Simulation summary

formula	system	theory	result
gaseous AlH2Br	-	PBE0-D3(BJ)	permanent electric dipole moment 1.18 D; highest occupied molecular orbital (HOMO) level -8.26 eV; calculated HOMO–LUMO energy gap 6.51 eV; zero-point energy (ZPE) 36.9 kJ/mol; standard molar entropy at 298 K 265 J/(mol K)
an isolated pair of neutral Sc and Cr atoms	lowest electronic state found, positive if the Cr end is positive	scalar-relativistic r2SCAN	dipole at 0.2 Å internuclear separation 1.15 D; dipole at 0.25 Å internuclear separation 1.16 D; dipole at 0.3 Å internuclear separation -1.96 D; dipole at 0.35 Å internuclear separation -2.02 D; dipole at 0.4 Å internuclear separation -2.08 D; dipole at 0.45 Å internuclear separation -2.13 D